Formula  Space group  Case  Functional  Remark  Result
tetragonal WTeO₆  P4mm  -  PBE  -  calculated minimum direct energy gap 0.947 eV
tetragonal FePbCO₂  P4/mmm  -  SevenNet-0 (machine-learned potential)  -  incompressibility 92 GPa
SnTiSe₄  -  2D form  r2SCAN  -  density of states within about 0.2 eV of the Fermi energy 0.188 states/eV per atom
rhombohedral ordered Zn₀.₇₅Hg₀.₂₅Te  R3m  -  PBE  doubtful: the gap is so narrow that the bands may be inverted  harmonic average of the effective mass of holes over crystal directions 0.085 mₑ